crystal	symmetry	expt.	method	calculated E_gap [eV]
chalcopyrite As2CdSi	-	band gap = 1.6 eV	HSE06	1.4
Cr2FO4	C2/c, No. 15	-	GGA-PBE	0.6
K4PtO2	R-3m	-	HSE06	2.3
GeIrSb2Sr	I4mm, No. 107	-	r²SCAN	0.0
Ac2AsHO2	Cm, No. 8	-	LDA	0.8
SrGa3Si3	Pm-3n	-	r²SCAN	0.0
FLuO	P4/nmm, No. 129	-	r2SCAN+rVV10	5.0
Cs2F6Th	Fm-3m, No. 225	-	HSE06	8.1
F4Si	I-43m, No. 217	-	HSE06	10.1
FNZr	R-3m, No. 166	-	HSE06	3.2
AuH2Na	R-3m, No. 166	-	r²SCAN	2.2
Ba3Hf2O7	I4/mmm, No. 139	-	HSE06	5.2
Ca2NiSn2	C2/m	-	r²SCAN	0.0
CrLiO8V6	C2/m, No. 12	-	r2SCAN+U	0.5
ZnB2O4	I-42d	-	r²SCAN	4.3
BiMgNa	P4/nmm, No. 129	-	HSEsol	0.7